[DFT-PBEsol] In5P3As2 in Imm2, #44: heat of formation = -0.20 eV/atom